As4S8Si in No. 216 by r2SCAN+rVV10 -> largest principal effective mass of holes 0.64 m0, splitting between the top two valence bands at the VBM 0.00 eV, closest approach in energy of the top valence band to the next lower band around the VBM 0.00 eV, abs(Ev↑ − Ev↓) 0.00 eV
Co7NiSi16 in No. 225 by r2SCAN+DMFT at 600 K with a fixed double counting, paramagnetic -> charge gap of the paramagnetic DMFT solution 0.0 eV, ratio of the DMFT effective mass to the band mass 1.10, largest dynamically screened local magnetic moment along a single axis in the paramagnetic phase (DMFT) 0.00 Bohr magnetons
AgAs2LaZn in No. 156 by an optimally tuned hybrid with spin-orbit coupling -> calculated electronic band gap 0.60 eV
Li3Ni5O10 in P1 by r2SCAN+U -> E_f -1.26 eV atom⁻¹
Ba3Ru2O7 in I4/mmm by r2SCAN+DMFT at 600 K -> proportion of states on the magnetic ions at the poorer edge of the DMFT band gap, defined as 0 if the gap is absent or set by a broad band 0.00 %
Ti3C2H in No. 160 by r2SCAN -> E_f -0.88 eV atom⁻¹
CoGd2Sn4 in No. 38 by PBEsol+DMFT at 600 K with a fixed double counting, paramagnetic -> charge gap of the paramagnetic DMFT solution 0.0 eV, ratio of the DMFT effective mass to the band mass 1.18, Sommerfeld coefficient γ per formula unit from DMFT 10.6 mJ/(mol K²), DMFT instantaneous local magnetic moment 1.372 Bohr magnetons, long-time μ_loc (DMFT) 0.21 Bohr magnetons
Cu4MnSn(110) surface in No. 216 by r2SCAN -> γ_surf 1.41 J m⁻²
Mo15S19 in No. 176 by r2SCAN -> E_f -0.75 eV atom⁻¹
GaGdO3 in No. 62 by r2SCAN, at 300 K with vibrations -> V(300 K) from r2SCAN with phonon contributions 11.35 A^3/atom
BrCu6I5(13-3) surface in No. 8 by r2SCAN+rVV10 -> γ_surf 0.25 J m⁻²
Sr2CuIn3 in Cm by r2SCAN -> density 5.89 g/cm³, energy above the convex hull of competing phases 50 meV/atom, cohesive energy (E_coh) 2.90 eV atom⁻¹, DOS(EF) 0.60 per eV per atom